{"compound": "monoclinic B6P5N", "space_group": "No. 8", "system": "+1.5% [100]/[010] shear strain", "method": "DFT (PBEsol)", "remark": "doubtful", "me* [mₑ]": 0.34}
{"compound": "monoclinic CaHfTa2O8", "space_group": "No. 3", "system": "-1.6% strain applied along the [001] axis", "method": "DFT (PBE)", "remark": "doubtful", "me* [mₑ]": 1.70}
{"compound": "LaNbO4", "space_group": "P-4m2", "method": "SCAN", "remark": "doubtful", "me* [mₑ]": 0.73}
{"compound": "trigonal Al2InN3", "space_group": "No. 164", "system": "biaxial ε∥ = -2%, (0001) plane", "method": "PBEsol+D3", "me* [mₑ]": 0.37}
{"compound": "monoclinic CuBiBr2I2", "space_group": "No. 10", "system": "under an applied pressure of 6 GPa", "method": "PBE+D3(BJ)", "me* [mₑ]": 0.36}
{"compound": "tetragonal NaBiZr2O6", "space_group": "No. 99", "method": "DFT (PBE)", "remark": "doubtful", "me* [mₑ]": 1.02}
{"compound": "rhombohedral LaLuCO", "space_group": "No. 160", "method": "DFT (PBE)", "remark": "doubtful: the gap is so narrow that the bands may be inverted", "me* [mₑ]": 0.48}
{"compound": "monoclinic SnSi11", "space_group": "No. 8", "method": "GFN1-xTB (tight binding)", "remark": "doubtful", "me* [mₑ]": 0.39}
{"compound": "rhombohedral CdInAlO4", "space_group": "No. 160", "method": "PBEsol+U", "me* [mₑ]": 0.22}
{"compound": "orthorhombic ordered W0.5Mo0.5Se2", "space_group": "No. 59", "method": "GFN1-xTB (tight binding)", "remark": "doubtful", "me* [mₑ]": 0.78}
{"compound": "monoclinic GeHf2N4", "space_group": "No. 6", "method": "DFT (PBEsol)", "me* [mₑ]": 0.41}
{"compound": "monoclinic CaMgTe4", "space_group": "No. 14", "method": "DFT-LDA", "remark": "doubtful", "me* [mₑ]": 1.07}
{"compound": "trigonal ordered Mg0.5Zn0.5O", "space_group": "No. 156", "system": "biaxial ε∥ = -1%, (10-10) plane", "method": "DFT (PBE)", "me* [mₑ]": 0.25}
{"compound": "tetragonal B12PbSn", "space_group": "No. 123", "system": "under an applied pressure of 6 GPa", "method": "DFT (PBE)", "remark": "doubtful", "me* [mₑ]": 0.26}
{"compound": "cubic cesium germanium tribromide", "method": "DFT-LDA", "me* [mₑ]": 0.11}
{"compound": "rock-salt BaSe", "space_group": "Fm-3m", "method": "PBE+D3(BJ)", "me* [mₑ]": 0.40}